Simulation summary

## Cu2HgSiSe0.417S3.583 in Pmn21, random alloy
hybrid DFT (HSE06) results
calculated bowing parameter b of the energy gap: -0.02 eV

## Bi2Te2Se0.867S0.133 in R-3m, random alloy
hybrid DFT (HSE06) results
calculated bowing parameter b of the energy gap: 0.15 eV

## Cd0.125Zn0.875GeAs2 in I-42d, random alloy
hybrid DFT (HSE06) results
calculated bowing parameter b of the energy gap: 0.33 eV